First-principles data

S replacing O near the interface of amorphous HfO$_2$ on a single MoS$_2$ layer, interface 2, depth 1.4 Å into a-HfO$_2$, 4 hafnium neighbors
functional: HSE06+D3(BJ)
remark: one site in one model; a metastable level; includes a wider rearrangement of the stack; this method missed its lab check
transition level above valence band of monolayer MoS2 (+1/0): 1.00 eV
transition level below conduction band of monolayer MoS2 (+1/0): 1.12 eV
transition level above valence band of amorphous HfO2 (+1/0): 1.91 eV
transition level below conduction band of amorphous HfO2 (+1/0): 3.65 eV